Y,F-codoped polar orthorhombic HfO2 (Pca2₁) with Y on 12.5% of cation sites and F on 6.25% of anion sites, zero pressure, one Hf28Y4O60F4 SQS / r²SCAN+rVV10 / mean Bader net atomic charge on yttrium 2.26 e / mean Bader net atomic charge on hafnium 2.73 e / mean Bader net atomic charge on oxygen -1.37 e / mean Bader net atomic charge on fluorine -0.82 e
Y-doped, O-deficient tetragonal HfO2 (P42/nmc) with Y on 6.25% of cation sites and compensating vacancies on 1.56% of O sites, lattice-matched to the polar phase's (001) plane under +1% biaxial strain, own minimum-energy orientation, cation disorder from a single Hf30Y2O63 SQS / r²SCAN+rVV10 (remark: the tetragonal cell is distorted, and is tetragonal only on average) / mean Bader net atomic charge on yttrium 2.26 e / mean Bader net atomic charge on hafnium 2.73 e / mean Bader net atomic charge on oxygen -1.37 e
Hf0.5Zr0.5O2 (polar orthorhombic Pca2₁) doped with Y on 6.25% of the cation sublattice and charge-balanced by vacancies on 1.56% of O sites, (001) epitaxial film, +1% biaxial strain, alloy modeled by one Hf15Zr15Y2O63 SQS / r²SCAN+rVV10 / mean Bader net atomic charge on yttrium 2.24 e / mean Bader net atomic charge on hafnium 2.73 e / mean Bader net atomic charge on zirconium 2.69 e / mean Bader net atomic charge on oxygen -1.36 e